Calculations on NiMoZrSi3 (Amm2, #38) with PBEsol yield a formation energy of -0.53 eV per atom.
Calculations on LaPtAl3 (I4mm) with PBEsol yield a formation energy of -0.84 eV per atom.
Calculations on Ir2Zr2La (I4/mmm, #139) with mBEEF yield a formation energy of -0.83 eV per atom.
Calculations on SnCdSr (P6_3mc, #186) with RPA@r²SCAN (remark: doubtful: it includes the strain energy of another functional's geometry) yield a formation energy of -0.59 eV per atom.
Calculations on Hf4CN3 (Amm2, #38) with SevenNet-l3i5 (machine-learned potential) yield a formation energy of -1.18 eV per atom.
With r²SCAN, we obtain for OsNbP (F-43m, #216) a formation energy of -0.53 eV per atom.
With r²SCAN, we obtain for Ga2Sr3O6 (I4/mmm, #139) a formation energy of -2.65 eV per atom.
Calculations on Zr2CuSn (P4/mmm) with optPBE-vdW yield a formation energy of -0.29 eV per atom.
With SOGGA, we obtain for ErOF (P4/nmm, #129) (remark: doubtful: it includes the strain energy of another functional's geometry) a formation energy of -3.56 eV per atom.
With PBEsol, we obtain for SrZnPd2Ga (I-4m2) a formation energy of -0.58 eV per atom.
Calculations on Mo3Mn3Ir3Si2Ge (Imm2) with r²SCAN+rVV10 (remark: doubtful) yield a formation energy of -0.41 eV per atom.
Calculations on Cd4Hg2STe5 (P3m1) with PBEsol yield a formation energy of -0.30 eV per atom.
Calculations on WCaS4 (I4_1/a, #88) with LDA yield a formation energy of -0.99 eV per atom.
Calculations on SnGaMg5 (P4/mmm, #123) with PBEsol yield a formation energy of -0.13 eV per atom.
With PBEsol, we obtain for Pt3Zr3Ge2C (I-4m2, #119) a formation energy of -0.49 eV per atom.
Calculations on ZrHfCSb (P-6m2, #187) with r²SCAN+D3(BJ)-ATM+SOC yield a formation energy of -0.92 eV per atom.